crystal, space group, method, result
tetragonal Cu2GaAlTe4, I-4, Boltzmann equation in r2SCAN+rVV10, "coherence fraction κ_C/(κ_P + κ_C) at room temperature from r2SCAN BTE calculations 0.58 %; ratio of maximum to minimum directional lattice thermal conductivity at room temperature from the Boltzmann transport equation with the r2SCAN functional 1.01; lowest principal lattice thermal conductivity at room temperature from the phonon Boltzmann equation with r2SCAN force constants 12.12 W/(m K); mean phonon Γ/ω at room temperature (r2SCAN BTE) 0.99 %; r2SCAN BTE lattice thermal conductivity at room temperature, averaged over x, y and z 12.20 W/(m K)"
Ruddlesden-Popper Ba2SnO4, I4/mmm, Boltzmann equation in r2SCAN, coherence fraction κ_C/(κ_P + κ_C) at room temperature from r2SCAN BTE calculations 3.51 %; ratio of maximum to minimum directional lattice thermal conductivity at room temperature from the Boltzmann transport equation with the r2SCAN functional 1.33; lowest principal lattice thermal conductivity at room temperature from the phonon Boltzmann equation with r2SCAN force constants 4.99 W/(m K); mean phonon Γ/ω at room temperature (r2SCAN BTE) 2.33 %; average lattice thermal conductivity at room temperature (r2SCAN) 6.09 W/(m K)
monoclinic Zn2GeSiN4, P2_1, Boltzmann equation in r2SCAN, "coherence fraction κ_C/(κ_P + κ_C) at room temperature from r2SCAN BTE calculations 0.32 %; ratio of maximum to minimum directional lattice thermal conductivity at room temperature from the Boltzmann transport equation with the r2SCAN functional 1.21; lowest principal lattice thermal conductivity at room temperature from the phonon Boltzmann equation with r2SCAN force constants 43.98 W/(m K); mean phonon Γ/ω at room temperature (r2SCAN BTE) 0.66 %; r2SCAN BTE lattice thermal conductivity at room temperature, averaged over x, y and z 47.82 W/(m K)"
double perovskite Ba2ScTaO6, Fm-3m, Boltzmann equation in r2SCAN, "coherence fraction κ_C/(κ_P + κ_C) at room temperature from r2SCAN BTE calculations 4.90 %; ratio of maximum to minimum directional lattice thermal conductivity at room temperature from the Boltzmann transport equation with the r2SCAN functional 1.00; smallest principal value of the lattice thermal conductivity tensor at room temperature calculated with the r²SCAN functional 7.53 W/(m K); mean phonon Γ/ω at room temperature (r2SCAN BTE) 1.79 %; r2SCAN BTE lattice thermal conductivity at room temperature, averaged over x, y and z 7.53 W/(m K)"
tetragonal Ca5Ge3F, I4/mcm, Boltzmann equation in r2SCAN, coherence fraction κ_C/(κ_P + κ_C) at room temperature from r2SCAN BTE calculations 11.38 %; r2SCAN average phonon linewidth-to-frequency ratio at room temperature 2.7 %
Gd3As2Te, P-3m1, Boltzmann equation in r2SCAN, coherence fraction κ_C/(κ_P + κ_C) at room temperature from r2SCAN BTE calculations 0.68 %; mean phonon Γ/ω at room temperature (r2SCAN BTE) 0.43 %
CaCd3O4, Imm2, Boltzmann equation in r2SCAN, coherence fraction κ_C/(κ_P + κ_C) at room temperature from r2SCAN BTE calculations 2.03 %; ratio of maximum to minimum directional lattice thermal conductivity at room temperature from the Boltzmann transport equation with the r2SCAN functional 2.10; lowest principal lattice thermal conductivity at room temperature from the phonon Boltzmann equation with r2SCAN force constants 7.48 W/(m K); mean phonon Γ/ω at room temperature (r2SCAN BTE) 2.80 %; average lattice thermal conductivity at room temperature (r2SCAN) 11.0 W/(m K)
chalcopyrite AgAlSe2, -, Boltzmann equation in r2SCAN, "coherence fraction κ_C/(κ_P + κ_C) at room temperature from r2SCAN BTE calculations 15.00 %; ratio of maximum to minimum directional lattice thermal conductivity at room temperature from the Boltzmann transport equation with the r2SCAN functional 1.25; lowest principal lattice thermal conductivity at room temperature from the phonon Boltzmann equation with r2SCAN force constants 0.72 W/(m K); mean phonon Γ/ω at room temperature (r2SCAN BTE) 4.40 %; r2SCAN BTE lattice thermal conductivity at room temperature, averaged over x, y and z 0.84 W/(m K); r²SCAN κ_l,avg at room temperature and grain size d = 20 nm 0.53 W/(m K)"